Computed values

crystal & symmetry & theory & R(450 nm) [%] & R(550 nm) [%] & R(633 nm) [%] & R(650 nm) [%] \\
\hline
InAuPd$_{2}$ & Pmma & r²SCAN & 52 & 58 & 57 & 58 \\
ZnCa$_{2}$Si$_{3}$ & Fmmm & r²SCAN & 45 & 31 & 28 & 29 \\
Y$_{8}$P$_{3}$NTe$_{4}$ & R$\bar{3}$m & r²SCAN & 29 & 30 & 29 & 29 \\
Sr3Ag4Zn4 & Immm & r²SCAN & 72 & 71 & 73 & 74 \\
Sr3Fe2PtO9 & P-3m1 & r²SCAN+U & 18 & 26 & 26 & 23 \\
HfAu4 & I4/m & r²SCAN & 51 & 56 & 61 & 62 \\
IrVNbTi & F$\bar{4}$3m & r²SCAN & 66 & 64 & 61 & 61 \\
Au$_{3}$Ag$_{2}$Sb & Cmmm & r²SCAN & 63 & 68 & 71 & 71 \\